First-principles data

r²SCAN on r²SCAN+rVV10 geometries run on a free-standing (010) film of 6 cation layers cut from polar orthorhombic (Pca21) ZrO2, polar axis c, 2×1 cell, bare, doped with 1 Al for Zr and 1 interstitial H per 54 Å² cell, dopants in the outermost cation layer (remark: the same calculation in r2SCAN+rVV10 missed its lab check) finished: dopant site energy relative to the mid-film position (negative = more stable) = -1.219 eV per Al